Simulation summary

- amorphous In-Ga oxide (In:Ga = 1:5), Ga atom (bonded to 5 O at 1.82 to 2.34 Å), defect-free, quenched sample 4: DFT-r2SCAN (remark: such values missed their lab check; a learned potential made the glass; the sign means little, as η is near 1) quadrupole coupling C_Q of ⁷¹Ga 28.4 MHz, field-gradient asymmetry η 0.94
- HfC (space group Fm-3m), vacancy-mediated Zn diffusion, substitutional on the Hf site, paired with a Hf vacancy, chemical potentials limited by the elemental phases or spontaneous vacancy formation, competing compounds neglected: RPBE on r2SCAN geometries (remark: the same calculation in r2SCAN missed its lab check; diffusion in real samples may be far faster) activation energy of diffusion with equilibrium vacancies (Hf-rich) 10.12 eV, activation energy of diffusion with equilibrium vacancies (C-rich) 9.00 eV